DFT results

* Te2V2O9 (space group Fdd2), +3% biaxial (001) strain at constant perpendicular cell length: DFT-PBEsol energy relative to the unstrained cell 4.033 meV/atom, mean in-plane stress, positive in tension 1.929 GPa
* Al2PAs (space group Pmn21): MACE-MPA-0 (machine-learned potential) (remark: without LO-TO splitting) highest zone-center phonon frequency 405 cm⁻¹
* PtOSe (space group P3m1): rVV10 formation energy -0.38 eV per atom
* Ti2W2CoCu3 (space group I4mm): MACE-MPA-0 (machine-learned potential) elastic constant C44 71.60 GPa
* hexagonal hafnium diboride: DFT-PBE density 11.09 g/cm³, mean distance to the nearest neighbour 2.052 Å, lattice constant a 3.147 Å, lattice constant c 3.494 Å, mean distance from the Hf site to its 12 nearest neighbours 2.521 Å [lab value: density 11.1 g/cm³ (C32, calculated from X-ray lattice constants), a = 3.139, c = 3.473 Å (AlB2 type)]
* AlIn3PAs3 (space group Pm), at 4.5 GPa: LAK mean electron effective mass 0.11 electron masses
* Ge3Si3N8 (space group C2): DFT-PBE shortest distance from Ge to its first shell of neighbours 1.847 Å, longest distance from Ge to its first shell of neighbours 1.881 Å
* bismoclite (bismuthyl chloride), -2% [001] uniaxial strain: PBE+D3(BJ) (remark: without LO-TO splitting) highest zone-center phonon frequency 462 cm⁻¹